Simulation summary

With hybrid DFT (HSE06), we obtain for GdAgO2 (space group P63/mmc) a calculated least direct gap of 3.85 eV. With DFT (r2SCAN), we obtain for rock-salt scandium mononitride a distance to the next valence band of 0.00 eV. Calculations on Ca2CrO4 (space group Pna21) with r2SCAN+U yield a volume of 12.8 Å³/atom. Calculations on Sb2Po2Se (space group R-3m) with r2SCAN+rVV10 yield a field gradient Vzz (Sb) of -0.28 ×10²¹ V/m², a field gradient's asymmetry (Sb) of 0.00, a quadrupole coupling size (Sb) of 3.67 MHz, a highest NQR line (Sb) of 1.10 MHz, a field gradient Vzz (Po) of 6.98 ×10²¹ V/m² and a field gradient's asymmetry (Po) of 0.00.